compound, space group, theory, result
NbGaTe, P4/nmm, r2SCAN, magnetization M 0.00 Bohr magnetons per atom
"HfO2: monoclinic HfO2 with 2 N and 1 Si added, and 1 Hf and 1 O removed, structure 3da9a2", -, PBEsol, energy relative to the starting structure -0.45 eV